Calculated properties

Crystal, Space group, System, Method, D(E) averaged from about 0.2 eV below to about 0.2 eV above EF [states/eV per atom]
tetragonal Y-Cu-Zn compound Y3CuZn2, P4/mmm, -, HSE12, 0.552
MoSi2-type Au2Al(100) surface, I4/mmm, 10.0 Å film, r2SCAN+SOC, 0.306